Calculated properties

r2SCAN+rVV10 gives a surface Ru atom (bonded to 9 Ru, and to Si of the adsorbate; level with the adsorbate-free surface's top heavy atom) beside reacted SiMe3(OEt) (split into C4H11OSi (on Ru) and CH3 (on Ru)) on bare Ru(0001) (coverage 0.99 per nm²) (remark: other products may be lower) a shortest bond length Ru-Ru of 2.56 Å, a longest bond length Ru-Ru of 2.73 Å and a bond length Ru-Si (to the adsorbate) of 2.40 Å.